First-principles data

r2SCAN gives InNi$_{2}$Sc$_{6}$ (space group Immm, no. 71) a net spin moment of 0.00 μB/atom. r2SCAN gives YIn3N4 (space group Cm) a volume of 16.2 Å3/atom. r2SCAN gives In$_{3}$Rh$_{4}$Mn (space group P4/mmm, no. 123) a formation enthalpy of -0.54 eV atom⁻¹. r2SCAN predicts that a (001)-oriented AgLi$_{2}$F$_{4}$ surface (space group C2/c, no. 15) has an ionisation energy of 7.36 eV. r2SCAN predicts that Ga$_{3}$Ta (space group I4/mmm, no. 139) has an incompressibility of 143 GPa. r2SCAN with spin-orbit coupling predicts that TlCuSe2 (space group I-42d) has a distance in reciprocal space between the Weyl nodes nearest the Fermi level, from the r2SCAN meta-GGA of 0.00 Å⁻¹. the RPA on a reaction (on r2SCAN's orbitals) gives Cu$_{2}$HfP$_{2}$ (space group P-3m1, no. 164) an energy released on reaction with solid S (RPA) of 1.23 eV per S atom. r2SCAN+rVV10 predicts that Ca$_{2}$Sb (space group I4/mmm, no. 139) has an incompressibility of 39 GPa. r2SCAN gives InTi (space group P4/mmm, no. 123) a theoretical density of 6.98 g cm⁻³, an energy above the convex hull of competing phases of -25 meV atom⁻¹, an E$_{coh}$ per atom of 3.80 eV atom⁻¹ and a DOS at E$_{F}$ of 0.38 per eV per atom. r2SCAN gives the (10-3) surface of Ti2Ta3W (space group P-1) an E$_{vac}$ − E$_{F}$ of 4.70 eV. r2SCAN+D4 gives ZrGeTe$_{4}$ (space group Cmc2$_{1}$, no. 36) a formation enthalpy of -0.60 eV atom⁻¹. r2SCAN predicts that a (001)-oriented Ni$_{5}$Fe surface (space group C2/m, no. 12) has a surface formation energy of 2.47 J/m^2. r2SCAN+rVV10 predicts that a (10-17)-oriented Ca$_{2}$NBr surface (space group R-3m, no. 166) has a surface formation energy of 0.70 J/m^2. the RPA on formation and cohesion (on r2SCAN's orbitals) predicts that Ti$_{2}$ZrN (space group C2/m, no. 12) (remark: from hcp Zr and hcp Ti) has an ACFDT-RPA formation energy of -0.94 eV atom⁻¹. r2SCAN+U predicts that Mn$_{2}$SrF$_{6}$ (space group Pbcn, no. 60) has a largest site-resolved magnetic moment of 4.19 Bohr magnetons, a saturation magnetic polarisation J$_{s}$ of 0.00 T and a ferromagnetic stabilization energy relative to the lowest competing magnetic order of -7 meV per magnetic atom. spin-polarised G₀W₀@HSE06 predicts that CaV3O8 (space group C2/m) has an onset of empty d states above E$_{C}$ in HSE06-based G0W0 of 0.00 eV.